Lu4Ni13C4 in Cmmm, r2SCAN structure, axes c < a < b / DFT (PBEsol) / average Fermi velocity 2.29 ×10⁵ m/s
polar o-phase (Pca21) ZrO₂ (011) film with 8 layers of metal ions and vacuum on both sides, polar axis c, at +1.5% biaxial strain, bare, faces named by its polarization as cut / r2SCAN on r2SCAN+rVV10 geometries (remark: not checked against measurements; the film left that phase as it relaxed, and what it became depends on the search) / surface excess energy per unit area, averaged over both sides and referenced to the equally strained crystal 1.315 J m-2 / energy relative to the unstrained bulk monoclinic (P21/c) phase 460.4 meV per cation / vacuum level of the positively polarized surface relative to the negatively polarized surface 0.01 eV
gaseous [NbCl5]2, name: niobium pentachloride dimer / binary-encounter-Bethe (BEB) theory on Hartree-Fock orbitals with an ωB97M-V threshold (remark: not checked against measurements; Hartree-Fock's electronic state may differ from DFT's) / σ_ion (total, electron impact, 100 eV) 35.0 Å² / σ_ion (total, electron impact, 200 eV) 27.5 Å² / σ_ion (total, electron impact, 500 eV) 16.0 Å² / σ_ion (total, electron impact, 1000 eV) 9.64 Å²
H_O in a-InGaZnO₄ (cooling rate 3 K/ps), mean over 3 sites with 1 In + 1 Ga + 2 Zn around the site / HSE06 hybrid DFT (remark: a learned potential made the glass; not checked against measurements; leaves out levels buried in the valence band; some of its traps are shallow in r2SCAN, and may ionise in a larger cell) / occupied KS defect level relative to the CBM, charge state -1 -0.84 eV
amorphous In-Ga-Zn-O (In:Ga:Zn = 1:1:2), O atom (bonded to 2 In and 2 Zn; 3.07 Å from the defect) at interstitial H (charge -1; as H on metal; nearest metals Zn at 1.7 Å, Zn at 1.7 Å, Zn at 2.7 Å, In at 2.9 Å and Zn at 3.0 Å) / LAK on r2SCAN geometries (remark: such values missed their lab check; a learned potential made the glass; usually not the lowest form at this charge) / ¹⁷O quadrupole coupling constant (C_Q) -3.17 MHz
gaseous AsH2(OSiMe3)⁻, doublet, anion of: (trimethylsiloxy)arsine / ωB97X-D3(BJ) / zero-point energy E_ZP 3.483 eV
Ge(111) with a monolayer of H (one on each outermost Ge atom), etch step (*Ge)GeF3 + HF(g) → *GeH + GeF4(g) (HF breaking the last Ge-Ge back bond; once the site has reacted with 2 HF), 1.25 nm² cell / rev-vdW-DF2//r2SCAN+rVV10 (remark: not checked against measurements; a better way to the gas may need less; may include the relief of strain in an etched pit; other bonds change too; the product probably lies well above its usual form) / energy required to desorb the volatile reaction product 0.28 eV
beta-Si₃N₄, B substituting for Si adjacent to B substituting for Si (B_Si–B_Si), in its lowest form at each charge / HSE06 hybrid DFT (remark: the pair may not be bound; its two charges lie on unlike sites or axes; not checked against measurements) / (-/2-) CTL above the VBM 1.91 eV / linear pressure coefficient of ε(-1/-2) − E_VBM -2 meV/GPa / pressure dependence of the (-1/-2) level depth below E_C, d(E_C − E_T)/dP 16 meV/GPa
hydroxylated α-cristobalite SiO₂(101) (single silanols, 4.9 OH/nm²), O atom (in C6H18HfMgN3O; bonded to Hf and Mg; accepting an H bond from O) of the adsorbed product of the step Mg-O-H* + Hf(NMe2)4 → Mg-O-Hf(NMe2)3* + HNMe2 (earlier: MgCp2 binds at O-H and loses Cp as CpH, then H2O replaces the grafted group's Cp with OH, releasing CpH), coverage 0.61 per nm² / r2SCAN ΔSCF on r2SCAN+rVV10 geometries (remark: not checked against measurements; the product may have lower forms) / O 1s XPS peak shift in binding energy, referenced to O with 2 bonded H neighbours in H₂O vapour -4.53 eV / initial-state component of the O 1s binding energy shift with respect to O coordinated by 2 H atoms in gaseous H₂O -0.95 eV / O 1s final-state shift (screening part only) vs. O bonded to 2 H in H₂O(g) -3.58 eV
interstitial C near the interface of SiO₂ with the ±c faces of 4H-SiC, 6.8 Å into the 4H-SiC from interface 1, the Si face, (0001), of 4H-SiC against SiO2, bonded to 1 C + 2 Si at charge +2, bonded to 1 C + 3 Si at charge -2 / HSE06 hybrid DFT (remark: one site in one model; shallow levels aren't counted; a lower state of another sort isn't counted) / stable charge state at the VBM of 4H-SiC 2 e / thermodynamically stable charge state with the Fermi level at the 4H-SiC CBM -2 e
bixbyite In₂O₃ in Ia3̄, Mg substituting for In adjacent to the In vacancy (Mg_In–V_In), charge 0, spin 1, on the In site with 6 O at a mean 2.18 Å and the In site with 6 O at a mean 2.19 Å, about C1 symmetry, nucleus: O with 1 O at 1.21 Å, with the most spin / PBEsol on HSE06 geometries / ¹⁷O Fermi contact term -16.8 MHz / uniaxial hyperfine constant b of the oxygen-17 nucleus (A∥ = a + 2b) 39.6 MHz / electric quadrupole interaction constant eQV_zz/h of O-17 -9.34 MHz / atomic spin population (Voronoi partitioning) 0.883 electrons
bare Co(0001) slab, HfI4 adsorbed, 0.84 nm² cell / rev-vdW-DF2//r2SCAN+rVV10 (remark: this method missed its lab check on desorption) / E_ads of the molecule (negative = bound) -4.01 eV
gaseous C4F7O (SMILES F[C]1OC(F)(F)C(F)(F)C1(F)F) / ωB97M-V//ωB97X-D3(BJ) (remark: not checked against measurements) / adiabatic IE 8.20 eV
4H-SiC in P6₃mc, P substituting for C adjacent to a H interstitial defect (P_C–Hᵢ), 4H polytype, charge +1, spin 1/2, on the hexagonal site of C, about Cs symmetry, nucleus: Si with 3 C at 1.85 Å and 1 P at 2.15 Å, 2.48 Å from the atom with the most spin, mean of 2 alike / HSE06 hybrid DFT (remark: this charge is never the stable one; the isotropic part lacks core polarization) / ²⁹Si Fermi contact term -26.2 MHz / ²⁹Si anisotropic HFCC A_aniso (A∥ = A_iso + 2A_aniso) -3.08 MHz
the gas-phase ion-pair formation e⁻ + WOBr → WBr⁺ + O⁻ + e⁻ / CCSD(T)//ωB97X-D3(BJ) (remark: not checked against measurements; some of this molecule's thresholds have a large triples correction) / thermodynamic threshold energy at 0 K 13.99 eV
(Ca, Ge)-codoped w-AlN with Ca on 12.5% and Ge on 12.5% of cation sites, stress-free, one quasi-random Al36Ca6Ge6N48 cell, uniform polarization reversal through the layered hexagonal structure / HSE06 on r2SCAN+rVV10 geometries (remark: not checked against measurements) / polarization reversal barrier 272.2 meV per formula unit